Computed values

Crystal & Case & Theory & Remark & C_Q (e²qQ/h) of ¹⁷O [MHz] \\
\hline
amorphous InGaZnO4 generated with a cooling rate of 3 K/ps & O atom (bonded to 3 In and 1 Zn; 3.69 Å from the defect) at interstitial H (charge -1; as a hydroxyl; nearest metals Ga at 2.4 Å, Zn at 2.6 Å, Ga at 2.6 Å, In at 2.7 Å and In at 2.9 Å) & LAK on r²SCAN geometries & such values missed their lab check; a learned potential made the glass; metals trap two of the electrons, and in HSE06 such forms are almost never as stable as charge +1; includes a lasting rearrangement of the glass & 1.72 \\